Calculated properties

* trigonal InAlAsSb [P3m1], (11-20) surface plane, slab thickness = 6.5 Å: HISS+SOC electron affinity (EA) 4.25 eV
* rhombohedral Mg2Cd3S4Te [R3m], (11-20) surface plane, slab thickness = 4.2 Å: HISS electron affinity (EA) 3.22 eV
* monoclinic WAlO4 [P21/c], (010) surface plane, slab thickness = 9.0 Å: HISS (remark: doubtful) electron affinity (EA) 4.96 eV
* GeGaSbSe [P3m1], sheet, 2 layers: DFT (LDA) (remark: doubtful) electron affinity (EA) 4.56 eV
* trigonal InAl2PSb2 [P3m1], (11-20) surface plane, slab thickness = 4.3 Å: hybrid DFT (HSE06) electron affinity (EA) 3.46 eV
* trigonal Pb2SnSTe2 [P3m1], (11-20) surface plane, slab thickness = 11.0 Å: DFT-PBEsol electron affinity (EA) 4.01 eV
* rutile-type silica, (101) surface plane, slab thickness = 9.0 Å: HSEsol electron affinity (EA) 2.14 eV; vs observed: SiO2 (amorphous): electron affinity = 0.9 eV (300 K, approximate)
* monoclinic Zr2NiS4 [Cm], (010) surface plane, slab thickness = 5.5 Å: SG4 electron affinity (EA) 4.36 eV
* Ag2Zn2TeO6 [C2/m], (010) surface, 13.8 Å film: mBEEF electron affinity (EA) 4.09 eV
* Rb2AgRhCl6 [Fm-3m], (110) surface, 10.5 Å film: MS-B86bl electron affinity (EA) 5.34 eV
* RhNbO4 [P2/c], (001) surface, 5.1 Å film: hybrid DFT (HSE06) electron affinity (EA) 4.74 eV
* Zn2SnO4 [Cmmm], (110) surface, 14.4 Å film: DFT (r2SCAN) electron affinity (EA) 4.87 eV; vs observed: Zn2SnO4 (Fd-3m): electron affinity = 4.1 eV
* orthorhombic TlGeI3 [Pnma], (010) surface plane, slab thickness = 4.3 Å: sX-LDA electron affinity (EA) 3.33 eV
* hexagonal lead telluride [P63/mmc], (11-20) surface plane, slab thickness = 9.0 Å: HISS electron affinity (EA) 3.80 eV; vs observed: PbTe (phase not stated): electron affinity = 4.6 eV (77 K)
* hexagonal lithium borocarbide [P63/mmc], (11-20) surface plane, slab thickness = 4.1 Å: DFT (r2SCAN) electron affinity (EA) 3.47 eV
* rhombohedral CdSnCl6 [R-3], (11-20) surface plane, slab thickness = 9.4 Å: DFT-PBEsol electron affinity (EA) 6.29 eV